Simulation summary

compound	system	functional	remark	result
bare, unpassivated NiSi(010) (space group No. 62, Pnma setting, b shortest)	surface Ni atom (bonded to 4 Si, and to Si of the adsorbate; level with the adsorbate-free surface's top heavy atom) beside reacted SiF2 (split into FSi (on Ni and Si) and F (on Si)), adsorption density 0.89 nm⁻²	PBEsol ΔSCF on r²SCAN+rVV10 geometries	its lab check passed, but had no case like this; the thin slab distorts; the surface is metastable, as it has a lower form; other products may be lower	Ni 2p3/2 relative binding energy (substrate line set to zero) -0.38 eV
single C adatom on clean TiC(100)	-	r²SCAN+rVV10	-	minimum adatom–C distance at the TS of the lowest-barrier hop 1.38 Å; transition-state height above the clean surface's topmost atom, for the lowest-barrier hop 1.01 Å; net Bader charge at the saddle point of the lowest-energy hopping path -0.58 e; magnitude of the adatom's Hirshfeld spin moment at the transition state of the lowest-barrier hop 0.00 μ_B